According to DFT-r2SCAN, a neutral H interstitial defect in MoLa<sub>3</sub>O<sub>6</sub> in R-3 (supercell size: 40 atoms) (remark: not the ground state; doubtful: two programs disagree under PBEsol) has a total magnetization of the cell of 11 μ_B.

According to AK13, a neutral Ga-on-As antisite (site 5 of 6) in InGaAl4As6 in Pm (24-atom cell) (remark: doubtful) has a total magnetization of the cell of 2 μ_B.

At the DFT-r2SCAN level, a neutral vacancy on the O sublattice (site 3 of 3) in MnLi<sub>2</sub>TeO<sub>6</sub> in C2 (supercell size: 30 atoms) shows a total magnetization of the cell of 9 μ_B and a highest spin magnetic moment among all atomic sites of 2.614 μ_B.

According to r²SCAN+rVV10, Rh substituting for Ti in geikielite (TiMgO<sub>3</sub>) (1 out of 8) has a total magnetization of the cell of 1 μ_B and a highest spin magnetic moment among all atomic sites of 0.537 μ_B.

At the TM level, Er substituting for Ca in cotunnite-type CaF<sub>2</sub> (1 out of 8) shows a total magnetization of the cell of 2.093 μ_B and a highest spin magnetic moment among all atomic sites of 2.116 μ_B.

According to SCAN+rVV10, Tl substituting for Hg in Hg<sub>2</sub>AgBS<sub>4</sub> in Pmn2<sub>1</sub> (1 out of 8) has a total magnetization of the cell of 0.926 μ_B and a highest spin magnetic moment among all atomic sites of 0.177 μ_B.

According to r²SCAN+D4, a neutral vacancy on the B sublattice in Al<sub>3</sub>BP<sub>2</sub>As<sub>2</sub> in Pmm2 (supercell size: 72 atoms) (remark: doubtful) has a total magnetization of the cell of 0.000 μ_B and a highest spin magnetic moment among all atomic sites of 0.000 μ_B.

According to EV93, a neutral Mg vacancy in MgSe2 in Pnnm (24-atom cell) (remark: doubtful: the moment doesn't fit the electron count, so bands are partly filled on this k-mesh) has a total magnetization of the cell of 0.617 μ_B and a highest spin magnetic moment among all atomic sites of 0.064 μ_B.

At the PBEsol+D3(BJ) level, B substituting for C in BaCF in C2/m (1 out of 8) shows a total magnetization of the cell of 1 μ_B and a highest spin magnetic moment among all atomic sites of 0.487 μ_B.

According to mBJ, Te substituting for Se in perovskite CuSeO3 in Pnma (25% Te) has a total magnetization of the cell of 4 μ_B and a highest spin magnetic moment among all atomic sites of 0.792 μ_B.

According to DFT-PBEsol, P substituting for Se in MgSe in P4<sub>2</sub>/mnm (1 out of 16) has a total magnetization of the cell of 1 μ_B and a highest spin magnetic moment among all atomic sites of 0.437 μ_B.

According to DFT (LDA), Al substituting for Ga in GaCrSe<sub>3</sub> in P-1 (1 out of 6) has a total magnetization of the cell of 18 μ_B and a highest spin magnetic moment among all atomic sites of 3.321 μ_B.